{"formula": "Mg5ZrTa3", "sg": "Imm2", "xc": "AM05", "remark": "doubtful: it includes the strain energy of another functional's geometry", "ΔH_f [eV atom⁻¹]": 0.2}
{"formula": "Nb4B2SnGe", "sg": "P-6m2", "case": "(11-20) surface, 8.2 Å film", "xc": "r2SCAN", "surface energy [J/m^2]": 2.4}
{"formula": "InGa5N5As", "sg": "Cm", "case": "neutral Cu interstitial, 36-atom cell", "xc": "HSE06", "density of electronic states g(E) within roughly 0.4 eV on either side of the Fermi level [states/eV per atom]": 0.070}
{"formula": "Zn-Al compound Zn₄Al", "sg": "No. 166", "case": "(101̄1) surface, 9.6 Å slab", "xc": "r2SCAN", "remark": "doubtful", "density of electronic states g(E) within roughly 0.2 eV on either side of the Fermi level [states/eV per atom]": 0.294}
{"formula": "Hg₂Cd₄SeTe₅", "sg": "No. 156", "case": "neutral antisite Cd on the Hg sublattice (CdHg) (next to 1 Se and 3 Te), 36-atom host supercell, chemical potentials taken from the elemental phases", "xc": "r2SCAN+SOC", "remark": "doubtful: it includes the strain energy of another functional's geometry", "formation enthalpy [eV]": -0.7}
{"formula": "Ta-V-Ru-Al compound TaVRuAl", "sg": "No. 216", "case": "(110) surface, 8.7 Å slab", "xc": "PBEsol+DMFT", "largest local d moment surviving at long times in the paramagnet [Bohr magnetons]": 2.492, "highest instantaneous on-site magnetic moment of the d electrons [Bohr magnetons]": 2.919}
{"formula": "half-Heusler PtTiGe", "sg": "No. 216", "case": "Re replacing Pt (RePt), site fraction 1/8", "xc": "PBEsol+DMFT", "largest local d moment surviving at long times in the paramagnet [Bohr magnetons]": 0.272, "highest instantaneous on-site magnetic moment of the d electrons [Bohr magnetons]": 1.578}
{"formula": "Co3Pt2NiSi3", "sg": "P3m1", "case": "(11-20) surface, 7.6 Å film", "xc": "PBEsol", "mean distance to the closest neighbouring atom [Å]": 2.285, "distance between the top and bottom atomic planes of the slab [Å]": 5.936, "shortest interatomic contact [Å]": 2.216}